| crystal | space group | system | experiment | theory | remark | result |
|---|---|---|---|---|---|---|
| monoclinic Hf1 N6 Ti3 Zr2 | P2/m | - | - | r²SCAN | - | a-axis length 5.415 Å; unit-cell edge length b 3.134 Å; cell length c 7.664 Å |
| tetragonal Au2 Zr1 | I4/mmm | - | a = 3.53 Å (MoSi2 type) | r²SCAN | - | a-axis length 3.578 Å; cell length c 8.791 Å; theoretical density 14.32 g cm⁻³; mean nearest-neighbour (NN) spacing 2.913 Å; closest atom–atom distance 2.911 Å |
| Sc5Ge3 | Fmmm | Mo substituting for Sc (14-fold site), 1 in 20 | - | r²SCAN | - | a-axis length 10.08 Å; unit-cell edge length b 10.07 Å; cell length c 12.51 Å; average bond length at the dopant site (14 nearest neighbors) 3.014 Å; per-atom volume change ΔV/V$_0$ -1.805 % |
| orthorhombic P3 Pd1 Si2 | Imm2 | C replacing P (next to 2 Pd and 2 Si), 1 in every 15 substituted | - | r²SCAN | - | a-axis length 3.513 Å; unit-cell edge length b 11.17 Å; cell length c 5.431 Å; average bond length at the dopant site (4 nearest neighbors) 1.963 Å; per-atom volume change ΔV/V$_0$ -3.140 % |
| orthorhombic Co2 Rb2 Rh1 S4 | Fmmm | - | - | HSE06 | - | a-axis length 5.812 Å; unit-cell edge length b 10.12 Å; cell length c 14.33 Å |
| Ta2AlC MAX phase | P63/mmc | Cd substituting for Ta, 1 in 16 | - | r²SCAN | - | a-axis length 3.082 Å; cell length c 14.04 Å; average bond length at the dopant site (3 nearest neighbors) 2.507 Å; per-atom volume change ΔV/V$_0$ 1.094 % |
| Bi2 P1 Ti6 | - | (10$\bar{1}$0) thin film, roughly 12 angstroms thick, using the ordered phase's crystallographic axes | - | PBEsol | - | a-axis length 3.512 Å; unit-cell edge length b 7.237 Å; mean nearest-neighbour (NN) spacing 2.565 Å; z$_{max}$ − z$_{min}$ of the atomic positions 10.79 Å |
| hexagonal YGaO$_3$ | P6$_3$cm | Rh replacing Ga, 1 in every 6 substituted | - | HSE06 | - | a-axis length 6.073 Å; cell length c 11.64 Å; average bond length at the dopant site (5 nearest neighbors) 2.064 Å; per-atom volume change ΔV/V$_0$ 1.218 % |
| monoclinic As1 Sb3 Sn2 Zn2 | C2 | - | - | r²SCAN | - | a-axis length 13.86 Å; unit-cell edge length b 6.214 Å; cell length c 6.206 Å |
| Ba4Ag2Ga | R-3m | Pb substituting for Ag, 1 in 8 | - | r²SCAN | - | a-axis length 5.811 Å; cell length c 28.39 Å; average bond length at the dopant site (8 nearest neighbors) 3.583 Å; per-atom volume change ΔV/V$_0$ 1.611 % |
| monoclinic Au2 In1 Sb1 | Pm | Zn replacing In, 1 in every 8 substituted | - | r²SCAN | - | a-axis length 4.112 Å; unit-cell edge length b 3.929 Å; cell length c 5.582 Å; average bond length at the dopant site (6 nearest neighbors) 2.732 Å; per-atom volume change ΔV/V$_0$ -0.908 % |
| monoclinic Be1 Se2 Zn1 | Cm | - | - | r²SCAN | - | a-axis length 12.65 Å; unit-cell edge length b 3.815 Å; cell length c 6.662 Å |
| orthorhombic Cd1 F7 Tl1 Zr1 | Cmcm | Cu replacing Cd, 1 in every 4 substituted | - | HSE06 | - | a-axis length 6.775 Å; unit-cell edge length b 11.30 Å; cell length c 8.371 Å; average bond length at the dopant site (7 nearest neighbors) 2.170 Å; per-atom volume change ΔV/V$_0$ -2.788 % |
| monoclinic Co1 Nb4 Ru5 | C2/m | - | - | r²SCAN | - | a-axis length 14.23 Å; unit-cell edge length b 4.202 Å; cell length c 5.362 Å; theoretical density 10.33 g cm⁻³; mean nearest-neighbour (NN) spacing 2.605 Å; angle β between the conventional lattice vectors a and c 110.2 degrees |
| monoclinic Fe3 Mn4 Ni5 | Cm | Al replacing Ni (site 5 of 5), 1 in every 15 substituted | - | r²SCAN | not the ground state | a-axis length 8.286 Å; unit-cell edge length b 3.571 Å; cell length c 10.50 Å; average bond length at the dopant site (12 nearest neighbors) 2.587 Å; per-atom volume change ΔV/V$_0$ 0.363 % |
| BaWN3 | P1 | S substituting for N (site 5 of 6), 1 in 18 | - | r²SCAN | - | a-axis length 3.734 Å; unit-cell edge length b 6.659 Å; cell length c 7.022 Å; mean nearest-neighbor distance d$_{NN}$ of the dopant site 1.733 Å; per-atom volume change ΔV/V$_0$ 3.833 % |